First-principles data

1. atomic H adsorbed on Si-terminated tetragonal WSi2(112) precovered with 9.6 H per nm², 1.24 nm² cell: rev-vdW-DF2 (remark: the layer rearranges into a higher form than its reference, and a lower one may exist) shortest bond from adsorbate H to surface W 1.75 Å